{"formula": "monoclinic Re₃MoS₃Se₂Te₃", "sg": "#8", "xc": "PBE+D3(BJ)", "mean Mo–neighbor distance (6 nearest neighbors) [Å]": 2.517, "mean Re–neighbor distance (6 nearest neighbors) [Å]": 2.572}